First-principles data

- MnCo3 [R-3m], (0001) surface, 15.8 Å thick film: MEAM (force field) specific surface energy 1.76 J/m2
- FeGa3 (iron trigallide) [P4_2/mnm], Na-for-Fe substitution (Na_Fe), substituted fraction x = 1/8: r2SCAN+rVV10 (remark: doubtful) energy of substitution 3.70 eV
- Ta5W [Cmmm]: r2SCAN+SOC average DOS within approximately ±0.2 eV of the Fermi level 1.094 states/eV per atom
- Hf2ZnN, (11-20) film, ~10 Å thick, indexed on the ordered crystal's axes, outermost Zn replaced by Cd: DFT-PBEsol WF 3.56 eV